DFT results

| Crystal | System | Functional | Remark | γ_surf (mean of both faces, relative to the equally strained crystal) [J/m2] | abs(E_vac(top face) − E_vac(bottom face)) [eV] |
|---|---|---|---|---|---|
| self-supporting (001)-cut sheet of tetragonal anatase (I41/amd) TiO2 made up of 6 layers of cations | bare slab subjected to a biaxial strain of -2% | r2SCAN on r2SCAN+rVV10 geometries | not checked against measurements | 1.1 | 0.00 |